First-principles data

- AgKO₂ in Cmcm: HSE06 (remark: doubtful) calculated widest gap in the density of states around EF 2.656 eV
- AlInPAs in Cc: HSE06@PBE calculated energy band gap 2.02 eV
- W₃Nb₂ in Fmmm: PBE Debye temperature ΘD from the average sound velocity 344.7 K
- Pt₄YLaSi₄ in Cmmm, Si_{Pt}⁰ center (site 1 of 2), 30-site supercell, all Δμ = 0 relative to the elemental phases: PBE (remark: doubtful: it includes the strain energy of another functional's geometry) E_form 1.18 eV